Computed values

- CrW₄Ta₃ (P4/mmm): r2SCAN meta-GGA shear modulus 98.6 GPa, Young's modulus 263 GPa, Poisson ratio 0.34, crystal density 17.2 g/cm3, B 266 GPa, A^U 0.13
- La₈P₃Te₄Se (R3̄m): r2SCAN+rVV10 shear modulus 37.7 GPa, Young's modulus 95.4 GPa, Poisson ratio 0.26, crystal density 6.08 g/cm3, B 67.7 GPa, A^U 1.7
- In₂Ni₃Mg (P6/mmm): r2SCAN meta-GGA shear modulus 48.1 GPa, Young's modulus 126 GPa, Poisson ratio 0.31, crystal density 7.14 g/cm3, B 107 GPa, A^U 0.33
- Sr3Ca2Ag4 (C2/m): r2SCAN meta-GGA shear modulus 10.5 GPa, Young's modulus 27.8 GPa, Poisson ratio 0.32, crystal density 4.42 g/cm3, B 23.6 GPa, A^U 1.8
- ZrMg₂O₄ (C2/m): r2SCAN meta-GGA shear modulus 63.1 GPa, Young's modulus 165 GPa, Poisson ratio 0.30, crystal density 3.75 g/cm3, B 138 GPa, A^U 1.2
- Hf4CoNi (I422): r2SCAN meta-GGA shear modulus 31.4 GPa, Young's modulus 87.0 GPa, Poisson ratio 0.39, crystal density 12.9 g/cm3, B 124 GPa, A^U 1.9
- Y₆Ge₂PS₃ (C2/m): r2SCAN meta-GGA shear modulus 56.2 GPa, Young's modulus 137 GPa, Poisson ratio 0.22, crystal density 4.82 g/cm3, B 81.3 GPa, A^U 0.39
- VFe2Pt3 (P4/mmm): r2SCAN meta-GGA shear modulus 113 GPa, Young's modulus 291 GPa, Poisson ratio 0.29, crystal density 14.9 g/cm3, B 230 GPa, A^U 0.65
- Sr5InSi2 (I4/mcm): r2SCAN meta-GGA shear modulus 19.9 GPa, Young's modulus 49.0 GPa, Poisson ratio 0.23, crystal density 3.62 g/cm3, B 30.3 GPa, A^U 0.28
- SrTi₄As₆O₂₄ (R3̄): r2SCAN meta-GGA shear modulus 44.1 GPa, Young's modulus 106 GPa, Poisson ratio 0.20, crystal density 3.75 g/cm3, B 56.2 GPa, A^U 0.44
- BiSn₂In₂ (I4/mmm): r2SCAN+rVV10 shear modulus 7.7 GPa, Young's modulus 21.9 GPa, Poisson ratio 0.42, crystal density 8.16 g/cm3, B 46.9 GPa, A^U 4.2
- GaZn₇La₂ (P4̄m2): r2SCAN meta-GGA shear modulus 37.6 GPa, Young's modulus 96.9 GPa, Poisson ratio 0.29, crystal density 6.89 g/cm3, B 76.5 GPa, A^U 0.87
- Ca(NH3)2Cl2 (Imma): r2SCAN+rVV10 shear modulus 8.3 GPa, Young's modulus 22.0 GPa, Poisson ratio 0.32, crystal density 1.69 g/cm3, B 19.8 GPa, A^U 0.96
- AuBa₂As (Fm3̄m): r2SCAN+rVV10 shear modulus 24.2 GPa, Young's modulus 60.8 GPa, Poisson ratio 0.26, crystal density 7.31 g/cm3, B 41.8 GPa, A^U 0.19
- Pd4Pt3 (C2/m): r2SCAN meta-GGA shear modulus 48.8 GPa, Young's modulus 136 GPa, Poisson ratio 0.39, crystal density 15.6 g/cm3, B 212 GPa, A^U 3.1
- Ir₅Fe (P2/m): r2SCAN meta-GGA shear modulus 193 GPa, Young's modulus 485 GPa, Poisson ratio 0.26, crystal density 20.2 g/cm3, B 331 GPa, A^U 0.36